| Compound | Space group | System | Functional | Remark | Result |
|---|---|---|---|---|---|
| the gas-phase reaction MoF6 + SiH4 → MoHF5 + SiH3F | - | - | transition-state theory on ωB97M-V//PBE0-D3(BJ) | not checked against measurements | log10 of the pseudo-first-order rate coefficient (s⁻¹) at 200 °C under 100 Pa of the co-reactant -7.3; log10 of the pseudo-first-order rate coefficient (s⁻¹) at 300 °C under 100 Pa of the co-reactant -5.5; log10 of the pseudo-first-order rate coefficient (s⁻¹) at 400 °C under 100 Pa of the co-reactant -4.2 |
| β-Si3N4 | P63/m | Rh on Si's site, net spin 0 μB at charge -3 and 1 μB at charge -4 | DFT-HSE06 | one charge is never the lowest (negative U); the spin is unsure; an unsure charge correction; such values missed their lab check | emission linewidth at 0 K for hole capture by the -4 charge state 0.53 eV |
| Si2N2O in non-crystalline form | - | one H2 molecule | PBE0-D3(BJ) on r2SCAN+rVV10 geometries | not checked against measurements; a learned potential made the glass | activation energy for permeation, from the gas phase to the top of the easiest path through the glass (median of 5 cells) 1.06 eV; median migration energy E_m of 5 model cells (deepest site to the peak of the lowest-barrier path across the glass) 1.18 eV |
| a-In–Ga–Zn–O with cation ratio In:Ga:Zn = 5:1:6 | - | In atom (bonded to 5 O; 3.97 Å from the defect) at an O vacancy holding one H (charge -1; as H on metal; the missing O was bonded to 1 In, 1 Ga and 2 Zn; nearest metals Zn at 1.9 Å, Ga at 1.9 Å, In at 2.2 Å, Zn at 2.3 Å and Zn at 3.4 Å) | LAK on r2SCAN geometries | such values missed their lab check, which had only other elements; a learned potential made the glass; it may ionize in a larger cell; metals trap two of the electrons, and in HSE06 such forms are almost never as stable as charge +1; the sign means little, as η is near 1 | C_Q (e²qQ/h) of ¹¹⁵In -141 MHz |
| cubic BAs | - | Ga_B defect, 1 × 10²⁰ neutral defects per cubic centimeter | PBEsol (partly with r2SCAN force constants) + T-matrix and Boltzmann transport | the same calculation in r2SCAN missed its lab check | lattice thermal conductivity κ_L at 200 K 236 W/mK; lattice thermal conductivity κ_L at 400 K 147 W/mK; lattice thermal conductivity κ_L at 600 K 112 W/mK |
| cyclo[C(CCH2)CHCHCHCH]* on Al/Ir-terminated IrAl(110) | - | - | detailed balance with unit sticking on rev-vdW-DF2 | this method missed its lab check on binding energies | log10 of the desorption rate constant in s⁻¹ at 200 °C -12.2; log10 of the desorption rate constant in s⁻¹ at 300 °C -6.6; log10 of the desorption rate constant in s⁻¹ at 400 °C -2.7 |
| monoclinic ZrO2(-111), hydroxylated (4.5 bridging OH per nm²) | - | reaction C4H9S* + H2O → BuSH + OH* at a full inhibitor layer of butanethiol (bound by BuSH + OH* → C4H9S* + H2O; 3.0 per nm²), 1.33 nm² supercell | r2SCAN+rVV10 | - | q_Bader of the reacting S atom at the transition state -0.46 e; q_Bader of the reacting O atom at the transition state -1.24 e; q_Bader of the reacting H atom at the transition state 0.39 e |
| second intermediate in the aqueous cleavage of the Ge-O bond of Ge(OH)2F-OGe(OH)3 (a cluster model of GeO2) by HF with H3O⁺ | - | 3 further explicit waters, etchant at 1 mol/L, its parts already together, associative path; at this point: adduct | B3LYP-D4/C-PCM | - | Ge-O bond distance (bond to the leaving group) 1.966 Å |
| Sc3MgRu2 | P4/mmm | r2SCAN structure | DFT-HSE06 | - | ⟨v_F⟩ 5.89 ×10⁵ m/s |
| rutile-type TiO2 | - | (101) film at +0.5% biaxial strain, space group P21/c, the ideal rutile cell's axes | DFT (LDA) | the same calculation in r2SCAN+rVV10 missed its lab check; r2SCAN+rVV10 missed a lab check of how strain shifts anatase's soft mode; undoped rutile TiO2 comes out much too soft | soft TO mode frequency for E ∥ a 106 cm^-1; soft TO mode frequency for E ∥ b 118 cm^-1; wavenumber of the soft transverse optical phonon polarised along c 106 cm^-1; soft-mode fraction of the ionic dielectric constant along a 0.28; relative contribution of the soft mode to the lattice dielectric constant along b 0.95; Δε_soft/ε_ion along c 0.83 |
| bare Ru(0001) | - | reaction HfCp(NMe2)3 → C11H22HfN3* + H* (by C-H scission; HfCp(NMe2)3 = (cyclopentadienyl)tris(dimethylamido)hafnium) at a full inhibitor layer of diethyl sulfide (bound by Et2S → C2H5S* + C2H5*; 2.5 per nm²), 1.57 nm² cell, gas at 10 Pa | transition-state theory on optB88-vdW//r2SCAN+rVV10 | not checked against measurements; an unconfirmed saddle; the inhibitors move aside, over an unknown barrier; with estimated vibrations | Arrhenius activation energy of the surface reaction starting from the adsorbed state at 250 °C 1.03 eV; log10 of the forward rate constant from the adsorbed state (s⁻¹) at 250 °C -1.6; lg(k_rev/s⁻¹), T = 250 °C 11.0; log10 of the reaction probability at 250 °C -11.2 |
| amorphous SiOₓ with x = 1.5 (modelled as Si44O66) | - | reaction Si-Si + NH3 → Si-NH2 + H-Si of one molecule with one Si-Si bond, at one 2.33 Å bond picked as typical, with the attacked Si bonded to 3 O and 1 Si, and the leaving Si to 1 O and 3 Si at angles of 104°, 108° and 114° to the bond | r2SCAN on r2SCAN+rVV10 geometries | the same calculation in r2SCAN+rVV10 missed its lab check on reaction energies; the glass is a bond-switching model | reaction energy relative to the gas-phase molecule and the pristine glass (negative = exothermic) 0.35 eV |
| hydroxylated (-111) surface of monoclinic HfO2 with 2.3 terminal OH/nm² and 2.3 bridging OH/nm² | - | gain peak (mostly the antisymmetric C-F stretch of CF bonded to C and two F; the higher in wavenumber of 2 such) in the infrared difference spectrum (after less before, reacting groups only, field normal to the surface, 20 cm-1 line width) of the step OH* + CF3COOH → O2CCF3* + H2O, cell area 1.3 nm² | r2SCAN+rVV10 | not checked against measurements; the product may have lower forms | IR intensity gained per cell (single-line equivalent at equal height) 140 km/mol |
| isolated Mo adatom on Mo(110) with 0.25 ML of Sn substituted into the surface layer | - | - | transition-state theory on RPBE with r2SCAN+rVV10's prefactor | not checked against measurements; the added element's arrangement is assumed; the prefactor is assumed, and may be tenfold off | per-path rate constant for adatom exchange with a surface atom at 25 °C 1.7e-19 s⁻¹; per-path rate constant for adatom exchange with a surface atom at 100 °C 3.5e-13 s⁻¹; per-path rate constant for adatom exchange with a surface atom at 250 °C 5.3e-06 s⁻¹; per-path rate constant for adatom exchange with a surface atom at 400 °C 0.051 s⁻¹ |
| a-InGaZnO4:H_i | - | charge state 0, H bonded to Zn (1.85 Å), closest O 2.37 Å away from H | DFT-r2SCAN | a learned potential made the glass | Bader charge of H -0.09 e |
| alpha-quartz GeO2 | P3121 | Mo_i defect, atoms exchanged with reservoirs of the pure elements | r2SCAN with HSE06 band edges | a lower state may be missing; an unsure finite-size correction; not checked against measurements | formation energy for E_F in the middle of the band gap 1.74 eV; thermodynamically stable charge state at E_F = E_VBM + E_g/2 3 e |
| dissociative attachment process e + IrO2F2 → O + IrOF2⁻ in the gas phase | - | - | ωB97M-V//ωB97X-D3(BJ) | not checked against measurements | 0 K thermochemical threshold energy -0.08 eV |
| organosilicate glass (SiCOH) with CH3/Si = 1 (Si22C22O33H66 model) | - | reaction Si-CH3 + H2 → Si-H + CH4 of one molecule with one Si-CH3 bond, site-averaged over 3 representative bonds | r2SCAN on r2SCAN+rVV10 geometries | barely checked against measurements; the glass is a bond-switching model; probably about 0.2 eV too low, to judge by coupled cluster on molecules | transition-state energy relative to the gas-phase molecule and pristine glass 3.10 eV; E_a (from the molecule's lowest state next to the bond) 3.05 eV |
| interstitially B-doped Σ3 (111)[1-10] symmetric tilt GB in bcc W | - | one B per 0.17 nm² of grain boundary, 0 K tensile test along the boundary normal without Poisson contraction, 30-site bicrystal, smallest width 4.5 Å, boundary separation 14 Å, strain referenced to the pristine bicrystal length, tensile positive | DFT-r2SCAN | - | normal stress σ at a strain of 0% -6.6 GPa; normal stress σ at a strain of 3% 8.0 GPa; normal stress σ at a strain of 6% 19.3 GPa; normal stress σ at a strain of 9% 27.4 GPa; normal stress σ at a strain of 12% 33.4 GPa; normal stress σ at a strain of 15% 37.9 GPa |
| Ir_3 on clean GaN(10-10) | - | minimum-energy piled-up or vertical arrangement | r2SCAN+rVV10 | - | shortest Ir-Ir internuclear distance in the cluster 2.37 Å; nearest-neighbor distance to a surface N atom 2.05 Å; q_B(cluster) 0.00 e; m_s of the cluster (Hirshfeld, net) 2.8 Bohr magnetons; cluster–support adhesion energy, E_adh (gas-phase cluster fixed in the adsorbed geometry as reference, positive for binding) 6.59 eV |
| MgO | Fm-3m | Mg vacancy, defect charge -2, carrier-phonon scattering not included | r2SCAN + T-matrix and Boltzmann transport | this method missed its lab check on dopants that give free carriers; the defect's scattering is probably a little low; the change in the bonds probably reaches beyond the atoms calculated; a lower structure may have been missed; this charge state may not be the stable one | number density of defects degrading the 300 K lattice thermal conductivity by 10% 3.4e+19 cm^-3; number density of defects degrading the 300 K lattice thermal conductivity by 50% 5.5e+20 cm^-3 |
| Si(100)-(2×1), with one H on each dimer atom | - | reaction Si-H* + SiMe3(NC4H8) → Si-SiMe3* + pyrrolidine (ligand exchange on a hydrogen-ended surface), 1.18 nm² cell | RPBE//r2SCAN+rVV10 | not checked against measurements | barrier height referenced to the adsorbed state 1.50 eV; relative energy of the transition state (zero = separated reactants) 1.87 eV; reverse barrier from the adsorbed products 1.19 eV; max(E_j − E_i) over all states i and later states j of the reaction path, including the desorbed state 1.87 eV |
| WSi2 | I4/mmm | free-standing 1.82 nm thick (110) film, 8 atomic layers, 300 K, current along [1-10] | PBEsol on rescaled r2SCAN geometries | not checked against measurements | width-normalized ballistic conductance 9.49 G₀/nm; ballistic conductance per unit area 0.405 ×10¹⁵ S/m²; area-normalized ballistic conductance relative to bulk 2.95; CRTA conductivity divided by the bulk value at identical τ 1.53 |
| process InBr2I(g) + e⁻ → InBrI(g) + Br⁺(g) + 2e⁻ | - | - | CCSD(T)//ωB97X-D3(BJ) | not checked against measurements | 0 K thermochemical threshold energy 14.80 eV |